{"formula": "Si(100)-(2×1), with one H on each dimer atom, after adding 2.5 HCl per nm²", "case": "one impact of a neutral 25 eV Ar atom, normal incidence, impact line 0.89 Å from a H atom 0.8 Å below the top and 0.40 Å from a Si atom 2.1 Å below the top, slab at 0 K", "xc": "r²SCAN+rVV10 on r²SCAN geometries", "remark": "not checked against measurements; a longer run might end differently; one trajectory, not a mean", "lasting change in total energy on going from the undisturbed target and free incident particle to the relaxed target plus any departed particles at rest [eV]": 3.20}